G0W0 with the Wannier-Mott model (from r2SCAN) predicts that Mg2HgS3 in Fdd2, No. 43 (remark: with the binding by the Wannier-Mott model) has a computed optical gap E_opt from G_0W_0 plus the Bethe-Salpeter equation of 3.19 eV and a lowest zero-momentum exciton energy EX (G0W0/BSE) of 3.19 eV.
G0W0 with the Bethe-Salpeter equation (from r2SCAN) gives MgS2O7 in P-1, No. 2 a computed optical gap E_opt from G_0W_0 plus the Bethe-Salpeter equation of 8.34 eV, a lowest zero-momentum exciton energy EX (G0W0/BSE) of 8.34 eV and a computed electron–hole binding energy counted in the optical gap E_opt of 1.83 eV.
G0W0 with the Bethe-Salpeter equation (from r2SCAN) gives RbNaSe2O7 in P-1 a computed optical gap E_opt from G_0W_0 plus the Bethe-Salpeter equation of 4.92 eV, a lowest zero-momentum exciton energy EX (G0W0/BSE) of 4.97 eV and a computed electron–hole binding energy counted in the optical gap E_opt of 2.16 eV.
G0W0 with the Bethe-Salpeter equation (from r2SCAN) predicts that C6H8N4S in C2/c, No. 15 has a computed optical gap E_opt from G_0W_0 plus the Bethe-Salpeter equation of 3.71 eV, a lowest zero-momentum exciton energy EX (G0W0/BSE) of 3.74 eV and a computed electron–hole binding energy counted in the optical gap E_opt of 1.45 eV.